Crystal  System  Functional  Remark  Result
CH3CHCH(ads) → CH3CCH(ads) + H(ads) on the Ni(111) surface  -  harmonic transition-state theory on RPBE//rev-vdW-DF2  -  log10 of the forward rate constant in s⁻¹ (200 °C) 9.3; log10 of the forward rate constant in s⁻¹ (300 °C) 9.9; log10 of the forward rate constant in s⁻¹ (400 °C) 10.3; log10 of the backward rate constant in s⁻¹ (300 °C, per site at unit coverages) 4.9
elementary step CHCNCH* → CHNCC* + H* at the Al/Co-terminated (110) surface of CoAl  -  harmonic transition-state theory on rev-vdW-DF2  this method missed its lab check on barriers  log10 of the forward rate constant in s⁻¹ (200 °C) 2.8; log10 of the forward rate constant in s⁻¹ (300 °C) 4.7; log10 of the forward rate constant in s⁻¹ (400 °C) 6.0; log10 of the backward rate constant in s⁻¹ (300 °C, per site at unit coverages) 5.9
H2* + Cl* → HCl* + H* on tetragonal MoSi2 (112), Si-terminated surface  -  harmonic transition-state theory on rev-vdW-DF2  this method missed its lab check on barriers  log10 of the forward rate constant in s⁻¹ (200 °C, per site at unit coverages) -2.2; log10 of the forward rate constant in s⁻¹ (300 °C, per site at unit coverages) -0.2; log10 of the forward rate constant in s⁻¹ (400 °C, per site at unit coverages) 1.2; log10 of the backward rate constant in s⁻¹ (300 °C, per site at unit coverages) 8.8
the reaction CH2NH* → CH2N* + H* on Mo(110)  -  harmonic transition-state theory on RPBE//rev-vdW-DF2  -  log10 of the forward rate constant in s⁻¹ (200 °C) 4.3; log10 of the forward rate constant in s⁻¹ (300 °C) 5.9; log10 of the forward rate constant in s⁻¹ (400 °C) 7.1; log10 of the backward rate constant in s⁻¹ (300 °C, per site at unit coverages) -0.6; log10 of the reaction probability per collision from the gas (300 °C) 0.0
reaction RuCp2* → Ru(cyclo[CCHCHCHCH])(Cp)* + H* on Ru(0001) precovered with 5.0 O per nm²  lateral cell area: 1.59 nm²  harmonic transition-state theory on RPBE//rev-vdW-DF2  may be too fast, as any rise to the separated fragments isn't counted; the reactant is unbound in this method, so this means little  log10 of the forward rate constant in s⁻¹ (200 °C) 7.6; log10 of the forward rate constant in s⁻¹ (300 °C) 8.4; log10 of the forward rate constant in s⁻¹ (400 °C) 9.0
elementary step COH* → OH* + C* on TiN(100) with mixed N/Ti termination  -  harmonic transition-state theory on RPBE//rev-vdW-DF2  -  log10 of the forward rate constant in s⁻¹ (200 °C) 8.8; log10 of the forward rate constant in s⁻¹ (300 °C) 9.5; log10 of the forward rate constant in s⁻¹ (400 °C) 10.0; log10 of the backward rate constant in s⁻¹ (300 °C, per site at unit coverages) 2.1
SiHN(C(CH3)(NCH3))(CH3)* → SiN(C(CH3)(NCH3))(CH3)* + H* on the Si-terminated IrSi(011) surface (b < a < c)  -  harmonic transition-state theory on RPBE//rev-vdW-DF2  -  log10 of the forward rate constant in s⁻¹ (200 °C) 8.5; log10 of the forward rate constant in s⁻¹ (300 °C) 9.3; log10 of the forward rate constant in s⁻¹ (400 °C) 9.9; log10 of the backward rate constant in s⁻¹ (300 °C, per site at unit coverages) 6.4
the reaction Ta((CH3)3CN)(N(CH3)2)3(NH)* + H* → Ta((CH3)3CN)(N(CH3)2)2(NH)* + HN(CH3)2* on N-terminated ε-TaN(10-11)  -  harmonic transition-state theory on rev-vdW-DF2  this method missed its lab check on barriers; a much lower path may exist  log10 of the forward rate constant in s⁻¹ (200 °C, per site at unit coverages) -13.3; log10 of the forward rate constant in s⁻¹ (300 °C, per site at unit coverages) -8.6; log10 of the forward rate constant in s⁻¹ (400 °C, per site at unit coverages) -5.3; log10 of the backward rate constant in s⁻¹ (300 °C, per site at unit coverages) -13.9